Al2O7Si2 (C2/c) by r2SCAN → isochoric specific heat capacity (298 K) 0.745 J g⁻¹ K⁻¹